{"formula": "aluminum tantalum sulfide (Al2TaS6)", "sg": "P-31m, #162", "xc": "r2SCAN+D4", "bulk modulus B0 [GPa]": 43}